{"formula": "Cd3Zn4O7", "sg": "R3m, #160", "case": "neutral vacant zinc site (site 3 of 4), supercell size: 42 atoms, reference: pure elements", "xc": "GAM", "remark": "doubtful: it includes the strain energy of another functional's geometry", "E_form [eV]": 5.28}